Simulation summary

rutile TiO2 [P42/mnm], Tc on Ti's site, charge -2, spin 3/2, about Cs symmetry, nucleus: Ti with 6 O at 1.87 to 2.02 Å, 3.56 Å from the atom with the most spin; DD-PBE0 on HSE06 geometries (remark: not checked against measurements; this charge is never the stable one); quadrupole coupling constant eQV_zz/h for titanium-47: 25.0 MHz